GW (G0W0@HSE06) gives Ga2Al2P3Sb [#160] (+4.5% [0001]/[1-100] shear strain) a calculated smallest direct gap of 1.298 eV.